Crystal & Symmetry & Case & Theory & Result \\
\hline
CaB2SiO6 & R-3 & biaxial ε_∥ = +2%, (11-20) plane & DFT-PBEsol & volume per atom 9.7 Å3/atom \\
strontium molybdate (SrMoO4) & Cmcm & - & GW (G0W0 from PBEsol) & computed band gap E_g 6.42 eV \\